Computed values

crystal & symmetry & method & colour CIELAB (L*) & colour CIELAB (a*) & colour CIELAB (b*) & colour CIELAB (C*) \\
\hline
ScRhPtGa & #119 & r2SCAN & 78 & 1 & 6 & 6 \\